First-principles data

| Formula | Case | Theory | Remark | Result |
|---|---|---|---|---|
| m-HfO2 | complex formed by N incorporated on the O sublattice and an O vacancy, on the O site with 4 Hf neighbours at a mean 2.20 Å and the O site with 4 Hf neighbours at a mean 2.20 Å, net spin 1 μB at charge 0 and 0 μB at charge -1, in a metastable form at charge 0 | HISS | such values missed their lab check | luminescence band width at 0 K for capture of an electron by the defect with charge 0 0.49 eV |
| a-SiO2 functionalized with OH at 4.1 groups/nm² | O atom (in C2H7O2Si; bonded to H and Si; donating an H bond to O) of the adsorbed product of the step O-SiMe(OMe)2* + H2O → O-SiMe(OH)(OMe)* + MeOH (earlier: SiMe(OMe)3 binds at O-H and loses OMe as MeOH), coverage 0.69 per nm² | PBEsol ΔSCF on r²SCAN+rVV10 geometries | its lab check passed, but had no case like this; one small patch, and a learned potential made the glass; the surface is metastable, as it has a lower form; the product may have lower forms | O 1s binding energy (referenced to the vacuum level of the adsorbate-free surface, calibrated to one measured line) 537.89 eV; ΔEB(O 1s) relative to the substrate line -0.27 eV |
| amorphous In-Zn oxide (In:Zn = 1:5) | 12 non-hydroxyl O atoms (those within 4 Å of the defect) at interstitial H (charge -1; as a hydroxyl; nearest metals Zn at 2.5 Å, Zn at 2.5 Å, Zn at 2.5 Å, Zn at 2.6 Å and Zn at 3.1 Å) | r²SCAN | not checked against measurements; a learned potential made the glass; it may ionize in a larger cell; metals trap two of the electrons, and in HSE06 such forms are almost never as stable as charge +1; without the cell's charged background, about 0.2 eV higher per unit of positive charge | initial-state ⟨EB(defect) − EB(no defect)⟩ for the O 1s level of the same atoms 0.01 eV |
| amorphous Ga-Zn oxide (Ga:Zn = 1:5) | O atom (neighbours Ga at 1.87 Å (which has 4 O), Zn at 1.99 Å (4 O), Zn at 2.05 Å (5 O), Zn at 2.06 Å (4 O)), defect-free, quenched sample 5, 1 eV broadening, energy scale calibrated to ZnO's measured peak | r²SCAN with a full core hole | not checked against measurements; a learned potential made the glass | cross section at the 1st of 3 maxima in the O K-edge NEXAFS spectrum 1.19 Mb; O K-edge absorption cross section at the 2nd of 3 peaks 0.97 Mb; σ_abs at the 3rd of 3 O K-edge peaks 0.49 Mb |
| F-terminated α-Al2O3(0001) (10.2 F/nm²) | top Al atom (originally bonded to 3 F and 3 O) carrying 2 Br (the surface has 2 F fewer), in a rebuilt form of the surface, 1.37 nm² cell | r²SCAN+rVV10 | the surface has many rebuilt forms, and lower ones may exist | Al atom outward displacement 0.03 Å |
| bare β-Ga2O3 (010) surface | N atom (in C4H12NSi; bonded to 2 C and Si, and to Ga of the surface) of reacted SiMe2(NMe2)2 (split into C4H12NSi (on Ga and O) and C2H6N (on Ga)), coverage 0.73 per nm² | r²SCAN ΔSCF on r²SCAN+rVV10 geometries | its lab check passed, but had no case like this; the surface is metastable, as it has a lower form; other products may be lower | N 1s binding energy (referenced to the vacuum level of the adsorbate-free surface, calibrated to one measured line) 405.41 eV |
| H-terminated Si(110) (apart from the reaction site) | band of the Si-H stretch of SiH bonded to three Si (one mode per cell) at the reacting site after the step Ge2H6(g) → Ge2H5* + H* (at two bonded surface atoms (bare Si and bare Si)), 1.3 nm² cell | rev-vdW-DF2 | the product may have lower forms | avg. bond length (stretching bonds) 1.509 Å |
| Sb_Ti-doped TiO2 anatase (I41/amd) at 6.25% Ti-site occupancy (1.8×10^21 cm^-3) | periodic array of neutral dopants, at the undoped r2SCAN lattice, no spin-orbit coupling | TASK on r²SCAN geometries | the same calculation in HSE06 missed its lab check | m*_opt ∥ c (undoped host, rigid bands, same n) 13.3 m0; basal-plane (⊥ c) electron conductivity mass of the pristine host under equivalent rigid-band n-type doping 0.774 m0 |
| HBr attack on an AlCl2(H2O)-AsH2 cluster representing AlAs with Al–As bond rupture in aqueous medium | 3 further explicit waters, etchant at 1 mol/L, its parts already together, direct path with no adduct | PBE0-D3(BJ)/SMD//B3LYP-D4 | this method missed its lab check; the change with temperature is unreliable; another path, with a much lower barrier, may be taken instead; the metal has fewer neighbors than in many solids, so may react far more easily than its film; the metal may hold too few waters; ωB97M-V's barriers on metals are below measured ones | log₁₀(k_TST/s⁻¹) per bond (80 °C, [preassociated etchant] = 1 M) 6.4 |
| overall reaction Ni(CO)4(g) + 4 O3(g) → Ni(s) + 4 CO2(g) + 4 O2(g) | - | optB88-vdW//rev-vdW-DF2 | this method missed its lab check, putting depositions too far uphill | reaction energy (electronic) -15.28 eV; Gibbs free energy change at 200 °C for gaseous reactants and products each at 1 bar -16.78 eV; Gibbs free energy change at 300 °C for gaseous reactants and products each at 1 bar -17.13 eV; Gibbs free energy change at 400 °C for gaseous reactants and products each at 1 bar -17.45 eV |
| amorphous oxide of In and Ga in the atomic ratio 2:1 | In atom (bonded to 4 O; to 6 O without the defect; 2.73 Å from the defect) at an O vacancy (charge +2; the missing O was bonded to 4 In; nearest metals In at 2.2 Å, In at 2.4 Å, In at 2.6 Å, In at 2.7 Å and In at 3.5 Å) | r²SCAN | not checked against measurements; a learned potential made the glass; without the cell's charged background, about 0.2 eV higher per unit of positive charge; with the core hole its sign may differ | initial-state chemical shift of the In 1s binding energy from its mean in the defect-free film 0.23 eV; initial-state chemical shift of the In 1s XPS binding energy from the same atom's defect-free value 0.18 eV |
| IrCl(CO)3 adsorbed on Al/Ir-terminated IrAl(110) precovered with 5.9 Cl per nm² | 1.02 nm² cell | r²SCAN+rVV10//rev-vdW-DF2 | the same calculation in rev-vdW-DF2 missed its lab check on clean surfaces; the layer rearranges into a higher form than its reference, and a lower one may exist; an adsorbed state may be short-lived; it may split as it lands | shift in adsorption energy vs. the clean surface (positive if weaker) 1.11 eV |
| hafnon (HfSiO4) | complex formed by a Si-on-Hf antisite defect and H at an interstitial site, charge +2, spin 1/2, about C1 symmetry, nucleus: O with 1 Si at 1.67 Å and 1 Hf at 2.15 Å, with the most spin | HSE06 | - | ¹⁷O HFC principal value Aii (lowest in magnitude) 67.1 MHz; ¹⁷O principal hyperfine coupling constant (middle by magnitude) 68.1 MHz; ¹⁷O HFC principal value Aii (greatest in magnitude) -281 MHz; A_iso^core(¹⁷O) 97.8 MHz |
| Mo(acac)3(ads) on Mo(110) at a precoverage of 14.3 Zn nm⁻² | 1.75 nm² cell, acac: acetylacetonate | rev-vdW-DF2 | this method missed its lab check on clean surfaces; it binds differently on the clean surface | shift in adsorption energy vs. the clean surface (positive if weaker) 6.19 eV |
| initially bare anatase TiO2(001), after adsorbing 0.8 HBr per nm² | 1.28 nm² cell | HSE06//r²SCAN+rVV10 | a rebuilt layer, which a real surface needn't reach; the starting surface has a lower form | VBM of the upper half of the slab vs. vacuum -8.19 eV; lowest empty level of the top half of the slab, measured from vacuum -4.56 eV |
| an O vacancy near the interface of amorphous HfO2 on amorphous Al2O3 | 5.5 Å into the amorphous HfO2 from interface 1, at a site bonded to 3 Hf | r²SCAN | one site in one model; a metastable level in HSE06; the glass itself may hold the carrier; not converged with the cell's size; a lower structure may be missing; the same calculation in HSE06 missed its lab check | thermodynamic transition level ε(+2/+1) relative to the valence band maximum of amorphous HfO2 3.79 eV |